First-principles data

compound  symmetry  case  experiment  method  result
BiCuS2  Pnma  -  band gap = 1.65 eV (approximate value)  PBEsol  calculated E_gap 0.4 eV
lanthanum trifluoride  Pnma  (0 1 0) facet  -  r²SCAN  γ_surf 0.6 J m-2
CuHgBeAlTe4  I-4  -  -  r2SCAN+rVV10  bulk elastic modulus 55 GPa
Pd6Hg2B  Fm-3m  (1 0 0) facet  -  r²SCAN  γ_surf 1.3 J m-2
lanthanum(III) oxide  Pbcn  -  -  r²SCAN  magnetic moment per atom 0.0 μB/atom
ScCu4In  F-43m  (1 1 1) facet  -  PET-MAD  adsorption energy of intact CH4 from a machine-learned potential, with geometries optimized by the same potential -0.10 eV
Cu6Mg3As4S12  R3  Ni on Cu's site  -  r2SCAN, against HSE06's band edges  defect donor level below the conduction band edge 1.24 eV; acceptor level above the VBM 1.56 eV; deepest defect energy level (above the VBM or below the CBM, whichever is closer) 0.57 eV; acceptor PL peak energy 1.14 eV; classical carrier capture barrier ΔEb 2.98 eV
Hf3Zr7TlC9Sb  P-6m2  -  -  r²SCAN  atomic volume 15 Å³ per atom
Zr3O3N2  P-1  -  -  PBEsol  ρ 5.15 g cm⁻³; E_hull (compound itself excluded from the hull) 27 meV per atom
Na2NiCuAl4Si2  I4/mmm  -  -  r²SCAN  ρ 3.24 g cm⁻³; E_hull (compound itself excluded from the hull) 93 meV per atom; cohesive energy of the solid 3.63 eV per atom; DOS at EF 0.15 per eV per atom
Zr3Pb2C2  P-3m1  (0001) facet  -  r²SCAN  r2SCAN-calculated energy of nondissociative adsorption of H2O -0.10 eV
HfZrO4  P-4m2  (103) surface  -  r²SCAN  γ_surf 1.4 J m-2